Computed values

- ordered ZnS0.5Se0.5 [P3m1], +3% biaxial strain in the (0001) plane, other dimensions held: DFT (PBE) min. optical phonon freq. at Γ (imag. as negative) 60.20 cm-1